Computed values

| crystal | space group | theory | remark | formation energy [eV/atom] |
|---|---|---|---|---|
| hexagonal ScBN2 | P-6m2 | SevenNet-l3i5 (machine-learned potential) | doubtful: it includes the strain energy of another functional's geometry | 0.1 |
| monoclinic Cd4Mg3SeTe6 | Cm | LAK | doubtful: it includes the strain energy of another functional's geometry | -0.8 |